Calculated properties

Compound	Symmetry	measured	Method	Result
HfGe₂F₈	C2/m, #12	-	HSE	computed least direct gap 6.28 eV
Hg2SnSe4	I-4	-	HSE	computed least direct gap 1.01 eV
CaHfSi₂O₇	C2, #5	-	HSE	computed least direct gap 6.93 eV; computed band gap with spin-orbit coupling 6.93 eV; density 4.73 g/cm³; energy above competing phases -3 meV/atom
Na₂HfSi₂O₇	P1̄, #2	-	HSE	computed least direct gap 6.63 eV
SrV₁₀O₁₅	Cmce, #64	-	r²SCAN+U	computed least direct gap 0.86 eV
ordered Sn₀.₅Ge₀.₅O₂	P4̄2₁m, #113	-	HSE	computed least direct gap 2.99 eV
Cu2HgSiTeS3	Cm	-	HSE	computed least direct gap 1.25 eV; computed band gap with spin-orbit coupling 1.21 eV
scheelite-type strontium tungstate	-	density 6.354 g/cm³ (scheelite)	HSE06+D3	computed least direct gap 6.17 eV; computed band gap with spin-orbit coupling 6.13 eV; density 6.50 g/cm³; energy above competing phases -98 meV/atom